According to r2SCAN ΔSCF on r2SCAN+rVV10 geometries, a surface O atom (bonded to H and Hf, and to In of the adsorbate; 0.1 Å above the adsorbate-free surface's top heavy atom) beside the adsorbed product of the step O-H* + InMe3 → O-InMe2* + CH4 on hydroxylated monoclinic HfO2 (-111) facet with 2.3 terminal OH and 2.3 μ-OH groups per nm² (adsorbed at an areal density of 0.76/nm²) (remark: its lab check passed, but had no case like this; the product may have lower forms) has an O 1s BE (vs. E_vac of the adsorbate-free surface, one-point calibration to experiment) of 536.60 eV, an O 1s BE shift from the substrate signal of 1.39 eV, an initial-state contribution to the substrate-referenced oxygen 1s binding-energy shift of 0.43 eV and a core-hole screening contribution to the O 1s BE shift relative to the substrate signal of 0.96 eV.